{"formula": "NaCdCl3", "sg": "R-3", "xc": "r²SCAN+rVV10 shifted to the HSE06 gap", "refractive index extrapolated to infinite wavelength": 1.74, "ε_inf": 3.01, "real refractive index (589 nm)": 1.76, "long-wavelength birefringence": 0.011, "Δn at 589 nm": 0.012, "Abbe number": 40}
{"formula": "Cs2VBr4", "sg": "I4/mmm", "xc": "r²SCAN+U+rVV10 shifted to the HSE06 gap", "refractive index extrapolated to infinite wavelength": 1.76, "ε_inf": 3.11, "real refractive index (589 nm)": 1.79, "long-wavelength birefringence": 0.004, "Δn at 589 nm": 0.003, "Abbe number": 35}